Calculations on the etch step CH2F2(g) → CH2F (on 1 Ni and 1 O) + F (on 1 Ni) (CH2F2 breaking its C-F bond) on pristine NiO(100) surface (simulation cell with a 1.38 nm² cross-section parallel to the surface) with r2SCAN+rVV10 (remark: no Hubbard U) yield a Bader charge on the reacting Ni atom in the transition state of 1.34 e, a Bader charge on the reacting O atom in the transition state of -1.14 e, a Bader charge on the reacting C atom in the transition state of 0.85 e and a Bader charge on the reacting F atom in the transition state of -0.66 e.